rev-vdW-DF2 predicts that the band of the bend of OH bonded to Si (mixed with the Si-O stretch of OH bonded to Si; bend of CH bonded to two C and Hf; one mode per cell) at the reacting site after the step O-H* + HfCp2Me2 → O-Hf(C5H5)2Me* + CH4 on Q³ α-cristobalite SiO2(101) surface (4.9 SiOH nm⁻²) (1.6 nm² cell) (remark: such values missed their lab check in r2SCAN+rVV10; the product may have lower forms) has a harmonic wavenumber of 895 cm⁻¹.